With HSE06, we obtain for Sr3Ta2TiO9 (strontium tantalum titanium oxide) in P-3m1 (uniaxial strain ε = -0.8% along [11-20]) a N(E) within ~0.4 eV of EF of 0.194 states/eV per atom, a strain energy of 0.585 meV/atom and a uniaxial stress (+ tensile, − compressive) of -1.862 GPa.